β-Mg₂Si | GGA-PBEsol | lowest optical phonon at the zone centre (negative if imaginary): 260.8 cm⁻¹ | mean lattice thermal conductivity at 300 K: 11.03 W/(m K) | mean lattice thermal conductivity at 300 K with a single isotope of each element: 11.74 W/(m K); vs experiment: thermal conductivity 7.9 W/(m K) (antifluorite, lattice part)
alpha-BiO₅PbV, at 2.5 GPa | r²SCAN | lowest optical phonon at the zone centre (negative if imaginary): 46.56 cm⁻¹ | mean electronic relative permittivity: 5.170 | long-wavelength refractive index (mean over directions): 2.274
Au₂NiPdSb₈ [I4/mmm, No. 139] | GGA-PBEsol | lowest optical phonon at the zone centre (negative if imaginary): 53.05 cm⁻¹
Cd₄GeO₈Sn [C2/m, No. 12], +1.5% biaxial strain in the (010) plane, other dimensions held | HSE | lowest optical phonon at the zone centre (negative if imaginary): 61.43 cm⁻¹